Calculations on the elementary step cyclo[CCH(O)CH2CH2CHCH]* → cyclo[CCH(O)CH2CHCHCH]* + H* on the Ru(10-11) surface with harmonic transition-state theory on optB88-vdW//rev-vdW-DF2 (remark: the same calculation in rev-vdW-DF2 missed its lab check on barriers) yield a log10 of the forward rate constant in s⁻¹ at 200 °C of 10.4, a log10 of the forward rate constant in s⁻¹ at 300 °C of 10.9, a log10 of the forward rate constant in s⁻¹ at 400 °C of 11.3 and a log10 of the reverse rate coefficient in s⁻¹ per surface site at 300 °C, for unit coverages of the reacting species of 6.5.